Calculations on tetragonal Pd5Ag2Te (space group I4mm) (uniaxial [001] strain of +2.4%) with mBEEF yield a density of states within about 0.2 eV of the Fermi level of 0.457 states/eV per atom. With PBEsol, we obtain for cubic Ti2Pt6B (space group Fm-3m) a density of states within about 0.2 eV of the Fermi level of 1.404 states/eV per atom, a spin polarisation near the Fermi level of 45.44 % and a largest spin moment on one atom of 0.783 μB. With PBEsol+SOC, we obtain for orthorhombic Mn2W3Sn (space group Cmmm) (remark: doubtful: the result may owe much to the strain of another method's geometry) a density of states within about 0.2 eV of the Fermi level of 0.839 states/eV per atom, a largest spin moment on one atom of 1.429 μB and a largest orbital moment on one atom, in size of 0.026 μB. With r²SCAN, we obtain for tetragonal Mg3MnN2O (space group P4/mmm) a density of states within about 0.2 eV of the Fermi level of 0.215 states/eV per atom, a spin polarisation near the Fermi level of 40.04 %, a shear modulus (Hill average) of 95.39 GPa, a Young's modulus (Hill average) of 230.3 GPa, an elastic constant C11 of 251.4 GPa and an elastic constant C12 of 46.69 GPa. Calculations on tetragonal Ti2Al3 (space group I4/mmm) with PBEsol yield a density of states within about 0.2 eV of the Fermi level of 0.706 states/eV per atom, a shear modulus (Hill average) of 48.83 GPa, a Young's modulus (Hill average) of 127.7 GPa, an elastic constant C11 of 209.7 GPa, an elastic constant C12 of 44.69 GPa and an elastic constant C13 of 82.98 GPa. Calculations on orthorhombic Co3Pt2PdNi2 (space group Pmmm) (+2.4% strain along the [001] axis, no transverse cell relaxation) with r²SCAN yield a density of states within about 0.2 eV of the Fermi level of 0.810 states/eV per atom, a spin polarisation near the Fermi level of -64.39 %, a largest spin moment on one atom of 2.169 μB, an energy relative to the unstrained cell of 5.987 meV/atom and a uniaxial stress, positive in tension of 6.433 GPa. Calculations on NbReSTe3 (space group P3m1) with optPBE-vdW yield a density of states within about 0.2 eV of the Fermi level of 1.062 states/eV per atom. Calculations on monoclinic V2Ta2Mo3 (space group C2/m) (in the V2W2Mo3 lattice) with SCAN+rVV10 yield a density of states within about 0.2 eV of the Fermi level of 0.741 states/eV per atom. Calculations on monoclinic Y2Re2CSi2 (space group C2/m) (at 12 GPa) with PBEsol yield a density of states within about 0.2 eV of the Fermi level of 0.505 states/eV per atom. With PBEsol, we obtain for tetragonal Gd3Te2F4 (space group I4/mmm) a density of states within about 0.2 eV of the Fermi level of 3.176 states/eV per atom, a spin polarisation near the Fermi level of -98.41 %, a shear modulus (Hill average) of 30.93 GPa, a Young's modulus (Hill average) of 81.41 GPa, an elastic constant C11 of 128.6 GPa and an elastic constant C12 of 56.17 GPa. Calculations on monoclinic Sr2TeSeS2 (space group Pm) with optB88-vdW yield a density of states within about 0.2 eV of the Fermi level of 0.188 states/eV per atom. Calculations on trigonal AgInS2 (space group P3m1) with LDA (remark: doubtful: the average over energy may be far from the value at the Fermi level itself, and can even change the other way) yield a density of states within about 0.2 eV of the Fermi level of 0.185 states/eV per atom.